Computed values

formula & space group & functional & remark & formation energy from the elements [eV/atom] \\
\hline
IrRhW$_2$ & I4/mmm & BLYP & doubtful: it includes the strain energy of another functional's geometry & -0.18 \\
LuPo & Fm$\bar{3}$m & PBEsol & - & -0.70 \\